BaMg₄Pd in Pmma, orthorhombic, neutral Ba-site vacancy (V_Ba), 24-atom simulation cell; HISS; average DOS within approximately ±0.4 eV of the Fermi level: 0.480 states/eV per atom
IrSn₂ in Fm3̄m, cubic, Sb-for-Sn substitution (Sb_Sn), sublattice concentration 1/16; DFT-r2SCAN; average DOS within approximately ±0.4 eV of the Fermi level: 0.393 states/eV per atom
CrAg₃S₄ in I4̄2m, tetragonal, Sb-for-S substitution (Sb_S), sublattice concentration 1/16; TM; average DOS within approximately ±0.4 eV of the Fermi level: 0.382 states/eV per atom; near-EF spin polarization: 46.67 %; net magnetic moment of the simulation cell (spin only): 4.958 μB; maximum spin magnetic moment on a single atom: 1.631 μB
Zr₂FePt₉ in P4/mmm, tetragonal, W-for-Zr substitution (W_Zr), sublattice concentration 1/4; DFT-r2SCAN (remark: not the ground state); average DOS within approximately ±0.4 eV of the Fermi level: 0.536 states/eV per atom; near-EF spin polarization: -40.65 %; net magnetic moment of the simulation cell (spin only): 9.581 μB; maximum spin magnetic moment on a single atom: 3.661 μB